compound  symmetry  system  functional  remark  result
GeSiN2O  Cm  neutral Cu interstitial, 30-atom cell, from the pure elements  DFT-PBE  -  defect formation enthalpy ΔHf 3.00 eV
tetragonal lithium fluoride  I4/mmm  neutral lithium vacancy, under +0.5% of biaxial strain in the (001) plane, 32-atom cell  DFT-PBE  -  mean radial displacement of the defect's first coordination shell (positive outward) 0.100 Å; maximum host-atom displacement Δr_max 0.102 Å
rhombohedral K2O6BrCl  R3m  -  DFT-PBEsol  -  mean atomic volume 16.8 Å3/atom
triclinic KNaLi6Pb2O8  P1  -  HSE06@PBE  -  calculated energy gap 2.89 eV
orthorhombic TaTi3Si4  Pmmm  zirconium dopant on a titanium site (site 2 of 3), 16.7% Zr  rSCAN  -  electronic DOS in a window of about ±0.4 eV centered on the Fermi energy 0.529 states/eV per atom
rhombohedral AlInS3  R3c  -  DFT-PBEsol  -  hole conductivity effective mass (directional harmonic mean) 0.652 m_e; VRH shear modulus G 39.38 GPa; VRH Young's modulus 102.8 GPa; maximum phonon frequency at Γ (simulation cell) 366.2 1/cm; ΔE_mix vs. R-3c Al2S3 and R-3c In2S3 23.15 meV atom⁻¹; ν_VRH 0.306
orthorhombic Sr2ZnS3  Pnma  -  PBE0@PBE  -  calculated energy gap 4.19 eV
orthorhombic FeCo3  Pmmm  -  DFT-PBEsol  -  a-axis length 2.468 Å; b-axis lattice constant 3.474 Å; c 4.934 Å; crystallographic density Dx 9.131 g/cm³; mean distance to the closest neighbouring atom 2.441 Å; minimum distance between any two atoms 2.423 Å
tetragonal CoCuAl  I4mm  -  DFT-PBE  -  a-axis length 2.868 Å; c 8.742 Å; crystallographic density Dx 6.904 g/cm³; mean distance to the closest neighbouring atom 2.458 Å; minimum distance between any two atoms 2.427 Å
monoclinic MnPd4Zn  P2_1/m  (010) facet, 8.3 Å film  DFT (r2SCAN)  not the ground state  vacuum work function 4.52 eV
tetragonal ZrTi2N3  I4/mmm  (110) facet, 8.7 Å film  DFT-PBE  doubtful: it includes the strain energy of another functional's geometry  surface energy 1.22 J/m²
Sc3In3Ga2BAl3N12  P3  -  DFT (LDA)  -  mean atomic volume 11.9 Å3/atom
rhombohedral PbCdTe2  R-3m  (11-20) facet, 6.6 Å film  optB86b-vdW  doubtful: it includes the strain energy of another functional's geometry  surface energy 0.53 J/m²
columbium  -  (001)-oriented slab, about 10 Å thick, with Ti for the outermost Nb  DFT-PBEsol  -  vacuum work function 3.41 eV
hcp iridium  P6_3/mmc  (10-10) facet, 9.4 Å film  DFT-PBEsol  -  electronic DOS in a window of about ±0.2 eV centered on the Fermi energy 1.140 states/eV per atom
monoclinic InGaAl6N8  Pm  -  DFT-PBEsol  -  a-axis length 5.498 Å; b-axis lattice constant 3.165 Å; c 10.25 Å